GaAl7N8 (Cm), substitutional As on the N site (As_{N}), an ordered alloy, on the 2a site with 3 Al + 1 Ga neighbours at a mean 1.91 Å / r²SCAN / d_min(As–Al), q = 0: 2.21 angstrom / magnitude of the As displacement from its lattice site for defect charge 0: 0.04 angstrom
wurtzite AlN (P63mc), substitutional As on the N site (As_{N}) / DD-RSH-CAM / d_min(As–Al), q = 0: 2.23 angstrom / magnitude of the As displacement from its lattice site for defect charge 0: 0.05 angstrom / d_min(As–Al), q = -1: 2.24 angstrom / magnitude of the As displacement from its lattice site for defect charge -1: 0.13 angstrom